DFT results

YGaO3 [R32], neutral O vacancy (next to 2 Ga and 2 Y), 40-atom cell / HSE06 / calculated widest gap near the Fermi level: 2.884 eV / calculated gap between filled and empty levels: 2.884 eV
FeB-type TiSi(100) [Pnma, no. 62], film 13.1 angstroms in thickness / PBE / surface energy: 2.32 J/m2
rock-salt ScN, neutral Sc monovacancy (V_Sc), supercell size: 32 atoms / PBE / largest spin moment on one atom: 0.098 μB
rutile-type CaBr₂(001), film 6.6 angstroms in thickness / PBEsol / surface energy: 0.44 J/m2